Calculated properties

rev-vdW-DF2 run on Ga2CaBaSi2 (P63/mmc, #194), neutral Ca monovacancy, simulation box of 36 atoms finished: density of states within about 0.4 eV of the Fermi energy = 0.354 states/eV per atom
r2SCAN+rVV10 run on MAX-phase GaTi2N, substitutional Hf impurity at the Ti site, 1 out of 16 finished: density of states within about 0.4 eV of the Fermi energy = 0.414 states/eV per atom
DFT-PBEsol run on Ni3CoGeSi3 (R3, #146) finished: density of states within about 0.4 eV of the Fermi energy = 0.369 states/eV per atom
DFT (r2SCAN) run on Ni3Ge (P63/mmc, #194), neutral Ni monovacancy, simulation box of 24 atoms finished: mean outward relaxation of the nearest neighbours around the defect = -0.030 Å, largest displacement of a host atom = 0.057 Å
DFT (r2SCAN) run on Al7P6As (Imm2, #44), neutral P monovacancy (site 1 of 3), 28-atom host supercell, chemical potentials taken from the elemental phases finished: defect formation energy = 4.55 eV
DFT (r2SCAN) run on Sc2NS (P63/mmc, #194) finished: density of states within about 0.4 eV of the Fermi energy = 0.357 states/eV per atom
HISS+SOC run on Nb2Ba2O7(110) (C2/m, #12), slab thickness = 12.4 Å finished: calculated minimum direct band gap = 6.286 eV
DFT (r2SCAN) run on VHf6As2(10-10) (P-62m, #189), slab thickness = 6.4 Å finished: density of states within about 0.2 eV of the Fermi energy = 1.336 states/eV per atom
DFT (r2SCAN) run on Ni4CaGe6(100) (I-42m, #121), slab thickness = 9.4 Å finished: density of states within about 0.2 eV of the Fermi energy = 0.514 states/eV per atom
r2SCAN+rVV10 run on Hf2CaSrO6 (Imm2, #44), substitutional Nb impurity at the Hf site, 1 out of 6 finished: net spin magnetization integrated over the cell = 1 μ_B, maximum atom-resolved spin moment = 0.509 μ_B
r2SCAN+D3(BJ)-ATM run on Zn4Cd4SSe7 (P3m1, #156), neutral Cd monovacancy (site 4 of 4), simulation box of 48 atoms (remark: doubtful) finished: net spin magnetization integrated over the cell = 0.190 μ_B, maximum atom-resolved spin moment = 0.041 μ_B
DFT-PBEsol run on YbRbO2 (R-3m, #166), substitutional F impurity at the O site, 1 out of 14 finished: ΔE_sub = -2.00 eV
DFT-PBEsol run on InTl4I5 (Immm, #71) finished: calculated minimum direct band gap = 1.437 eV
HISS run on NiAl5 (P4/mmm) finished: calculated bandgap energy = 0.00 eV
HISS+SOC run on Ga3PAs2 (C2221), (110) surface, 5.3 Å film (remark: doubtful: the cells may differ in a second way, such as a distortion that only some of them made, so their differences needn't come from the stated change) finished: calculated bandgap energy = 2.01 eV
PET-OMat-S (machine-learned potential) run on IrWO4(010) (Cmmm, #65), slab thickness = 6.7 Å finished: surface formation energy = 1.22 J m⁻²
MN12-SX run on WTaC (P-3m1, #164) finished: density of states within about 0.4 eV of the Fermi energy = 0.269 states/eV per atom
r2SCAN+D3(BJ)-ATM+SOC run on Ga4Cu3PdY2 (C222, #21), substitutional Zn impurity at the Ga site (site 3 of 3), 1 out of 12 (remark: doubtful: it includes the strain energy of another functional's geometry) finished: ΔE_sub = 0.67 eV
DFT (LDA) run on ReSTe (F-43m), Cd substituting for Re, 1 in 16 (remark: doubtful: it includes the strain energy of another functional's geometry) finished: ΔE_sub = 2.35 eV
DFT (r2SCAN) run on ordered Hf0.5Zr0.5B2 (P6/mmm, #191) finished: density of states within about 0.2 eV of the Fermi energy = 0.104 states/eV per atom
r2SCAN+SOC run on GaRh3(111) (Pm-3m, #221), slab thickness = 13.1 Å finished: electron work function = 4.94 eV
DFT (r2SCAN) run on ScRbF2Cl2 (P4/mmm, #123) finished: a-axis lattice constant = 4.046 Å, unit-cell edge length c = 8.515 Å
PET-OMat-S (machine-learned potential) run on ordered Hf0.5Zr1.5Ni3 (Cm, #8) finished: Hill-averaged shear modulus GH = 41.04 GPa, Young's modulus E in the Hill approximation = 112.8 GPa, maximum phonon frequency at Γ (simulation cell) = 347.1 cm-1, mixing energy relative to Zr2Ni3 and Hf2Ni3 in the Cmce structure = 1.049 meV atom⁻¹, Poisson's ratio (Voigt–Reuss–Hill average) = 0.375, longitudinal wave velocity of the polycrystalline aggregate = 4.840 km s⁻¹
N12 run on ZrS2 (R-3m, #166), atomically thin sheet, 1 layer thick finished: directionally averaged hole effective mass (harmonic mean) = 0.284 m₀
DFT-PBEsol run on Al3Pd2IrY3 (P31m, #157) finished: density of states within about 0.4 eV of the Fermi energy = 0.702 states/eV per atom
DFT (LDA) run on MnGeTe3 (R-3, #148), atomically thin sheet, N = 2 layers finished: electron work function = 4.95 eV
MACE-MPA-0 (machine-learned potential) run on MgCdTeSe (Cc) finished: formation enthalpy = -0.81 eV/atom
PET-MAD-S 1.6 (machine-learned potential) run on Ir3PtAl4 (P4/mmm), (110) surface, 4.1 Å film finished: surface formation energy = 2.21 J m⁻²
DFT (r2SCAN) run on CuMoTi2(110) (Fm-3m, #225), slab thickness = 8.7 Å finished: ⟨dNN⟩ = 2.601 Å, vertical distance between the film's topmost and bottommost nuclei = 6.461 Å, minimum atomic pair distance r_min = 2.565 Å
optB86b-vdW run on AlIn2Mg9 (P4/mmm, #123), neutral native Al interstitial, 48-atom host supercell, chemical potentials taken from the elemental phases (remark: doubtful: it includes the strain energy of another functional's geometry) finished: defect formation energy = 1.44 eV
DFT-PBEsol run on CoFe5Mn2(100) (I4mm, #107), slab thickness = 5.9 Å finished: total magnetic moment per atom = 1.98 μB/atom
hybrid DFT (HSE06) run on YZnGa5 (P4/mmm), neutral Zn vacancy, 28-atom cell finished: density of states within about 0.4 eV of the Fermi energy = 0.294 states/eV per atom